| Formula | System | Functional | Remark | Quadrupole coupling C_Q of ⁶⁷Zn [MHz] | Field-gradient asymmetry η |
|---|---|---|---|---|---|
| a-InGaZnO<sub>4</sub> | Zn atom (neighbours O at 1.92, 1.96 and 2.01 Å; H at 1.74 Å; nearest metal In at 3.09 Å; 1.74 Å from the defect) at an O vacancy holding one H (charge +1; as H on metal; the missing O was bonded to 3 In and 1 Zn; nearest metals Zn at 1.9 Å, In at 2.0 Å, In at 2.4 Å, In at 2.4 Å and Ga at 3.5 Å) | DFT-r2SCAN | such values missed their lab check; a learned potential made the glass; the sign means little, as η is near 1 | 20.7 | 0.86 |
| amorphous Ga-Zn-O with Ga:Zn = 1:5 | Zn atom (with a share of the trapped electrons; neighbours O at 1.95, 1.98 and 2.37 Å; nearest metal Zn at 2.41 Å; 2.38 Å from the defect) at interstitial H (charge -1; as a hydroxyl; nearest metals Zn at 2.4 Å, Zn at 2.4 Å, Zn at 2.6 Å, Zn at 2.6 Å and Zn at 2.7 Å) | DFT-r2SCAN | such values missed their lab check; a learned potential made the glass; metals trap two of the electrons, and in HSE06 such forms are almost never as stable as charge +1; includes a lasting rearrangement of the glass | 34.1 | 0.61 |